First-principles data

| Compound | Space group | System | Theory | Remark | Result |
|---|---|---|---|---|---|
| SiO<sub>2</sub> | P2<sub>1</sub>/c | gallium replacing silicon (Ga<sub>Si</sub>) (site 3 of 4), 1 in 16 | MACE-MPA-0 (machine-learned potential) | - | energy of substitution 4.41 eV |
| ordered W<sub>0.5</sub>Mo<sub>0.5</sub>Pt<sub>2</sub> | - | thin (110)-oriented layer, about 8 Å thick, with Fe for the outermost Mo | DFT-HSE06 | - | DOS spin polarization near E<sub>F</sub> 6.29 %; largest single-site spin moment (m<sub>max</sub>) 3.578 μB |
| SnAg<sub>2</sub>Te<sub>3</sub> | Fdd2 | - | r²SCAN+D3(BJ) | - | enthalpy of formation -0.12 eV atom⁻¹ |
| Pt<sub>2</sub>NiCoFe<sub>12</sub> | I4/mmm | - | DFT-PBEsol | - | cell volume per atom 11.8 Å^3/atom |
| Sn3Ge2 | Cm | neutral Sn vacancy (site 1 of 6), 30-atom cell | DFT-r2SCAN | - | density of states N(E) averaged over approximately E<sub>F</sub> ± 0.4 eV 0.236 states/eV per atom |
| AgY<sub>4</sub>(101) | I4/mmm | 3.5 Å film | WC | - | computed energy gap 0.00 eV |
| Zr<sub>2</sub>O | - | thin (010)-oriented layer, about 8 Å thick | PBEsol+U | - | computed energy gap 0.00 eV |
| SbS<sub>2</sub> | C2/m | two-dimensional (2D) nanosheet, 1 layer | rVV10 | - | conduction band minimum below the vacuum level 3.60 eV |
| Ga<sub>2</sub>Mg<sub>4</sub>N | I4<sub>1</sub>/amd | neutral magnesium vacancy (V<sub>Mg</sub>) (9-fold site), 28-atom cell | DFT-PBEsol | - | density of states N(E) averaged over approximately E<sub>F</sub> ± 0.4 eV 0.261 states/eV per atom |
| Ca6Sn2NF | I4/mmm | - | DFT-HSE06 | - | computed largest energy gap near the Fermi level 0.621 eV; computed HOMO-LUMO gap 0.621 eV |
| MoNbAs<sub>2</sub> | Pc | - | r²SCAN+SOC | - | cell volume per atom 16.8 Å^3/atom |
| Co<sub>3</sub>MoW<sub>2</sub> | Pmm2 | - | DFT-r2SCAN | - | density of states N(E) averaged over approximately E<sub>F</sub> ± 0.4 eV 1.099 states/eV per atom |
| La<sub>2</sub>Sr<sub>2</sub>O<sub>5</sub> | Cmce | barium replacing lanthanum (Ba<sub>La</sub>), 1 in 8 | TM | doubtful: the moment doesn't fit the electron count, so bands are partly filled on this k-mesh | net μ<sub>spin</sub> per cell 0.800 μB; largest single-site spin moment (m<sub>max</sub>) 0.093 μB |
| In<sub>2</sub>Cu<sub>4</sub>TiSc | P4/mmm | - | DFT-PBEsol | - | unit cell dimension a 4.564 angstrom; length of lattice vector c 6.061 angstrom; density 7.582 g/cm^3; average nearest-neighbour interatomic distance 2.704 angstrom; average distance d<sub>avg</sub> from In to the 14 nearest atoms 2.965 angstrom |
| CeTeF | P4/nmm | - | DFT-PBEsol | - | net magnetic moment μ 0.33 Bohr magnetons per atom |
| Ca2SnS4 | Pbam | (100) surface, 10.6 Å film | DFT-HSE06 | - | conduction band minimum below the vacuum level 4.38 eV |
| alpha-Ti<sub>2</sub>O<sub>3</sub> | - | - | DFT-PBEsol | doubtful: the average over energy may be far from the value at the Fermi level itself, and can even change the other way | density of states N(E) averaged over approximately E<sub>F</sub> ± 0.4 eV 0.586 states/eV per atom |
| Pt<sub>5</sub>MgP | P4/mmm | arsenic replacing phosphorus (As<sub>P</sub>), 1 in 4 | DFT (LDA) | - | density of states N(E) averaged over approximately E<sub>F</sub> ± 0.4 eV 0.428 states/eV per atom |
| Fe2IrRh6 | C2/m | (001) surface, 19.3 Å film | r²SCAN+rVV10 | - | net magnetic moment μ 0.89 Bohr magnetons per atom |
| Hf<sub>3</sub>S<sub>2</sub>SeTe<sub>3</sub> | Cm | scandium replacing hafnium (Sc<sub>Hf</sub>) (next to 2 S, 1 Se and 3 Te), 1 in 9 | r²SCAN+D3(BJ) | - | unit cell dimension a 14.96 angstrom; cell length b 3.783 angstrom; length of lattice vector c 9.175 angstrom; average distance from the dopant site to its 6 nearest neighbors 2.762 angstrom; per-atom volume change ΔV/V<sub>0</sub> -0.248 % |
| RuPu(110) | Pm-3m | 4.7 Å film | mBEEF | doubtful | WF 3.32 eV |
| Sn<sub>4</sub>IrPt<sub>3</sub>La<sub>2</sub> | C222 | - | DFT-r2SCAN | - | density of states N(E) averaged over approximately E<sub>F</sub> ± 0.4 eV 0.554 states/eV per atom |
| Sc<sub>3</sub>SiN(100) | P4/mbm | 6.0 Å film | DFT-r2SCAN | - | surface energy σ 1.45 J/m2 |
| SnHfSe<sub>2</sub>Te<sub>2</sub> | P3m1 | bromine replacing tellurium (Br<sub>Te</sub>) (next to 3 Hf), 1 in 8 | DFT (LDA) | - | density of states N(E) averaged over approximately E<sub>F</sub> ± 0.4 eV 0.351 states/eV per atom |
| BaSI(010) | C2/m | 12.7 Å film | r²SCAN+D4+SOC | doubtful: it includes the strain energy of another functional's geometry | surface energy σ 0.34 J/m2 |
| β-TiAl<sub>2</sub>O<sub>5</sub> | Cmcm | ruthenium replacing titanium (Ru<sub>Ti</sub>), 16.7% Ru | DFT-PBEsol | doubtful: two programs disagree under PBEsol | largest single-site spin moment (m<sub>max</sub>) 1.147 μB |
| Ba2YAg3Bi4 | P-4m2 | - | DFT-PBEsol | - | density of states N(E) averaged over approximately E<sub>F</sub> ± 0.4 eV 0.441 states/eV per atom |
| PbGe<sub>2</sub>Br<sub>6</sub> | R-3m | neutral lithium interstitial defect (Li<sub>i</sub>), 36-atom cell, from the pure elements | DFT (LDA) | doubtful: it includes the strain energy of another functional's geometry | formation energy -0.74 eV |
| Ni<sub>2</sub>HfSi<sub>2</sub> | P4/nmm | - | DFT-r2SCAN | - | enthalpy of formation -0.77 eV atom⁻¹ |
| BaSr2CrF8 | P-1 | - | DFT-PBEsol | - | elastic-constant Debye temperature T<sub>D</sub> 297.8 K |
| ScSrSb(100) | P4/nmm | 11.3 Å film | MGGAC | - | conduction band minimum below the vacuum level 3.46 eV |
| Ca2Pd2Bi | P4/mbm | (100) surface, 11.6 Å film | DFT-r2SCAN | - | surface energy σ 0.83 J/m2 |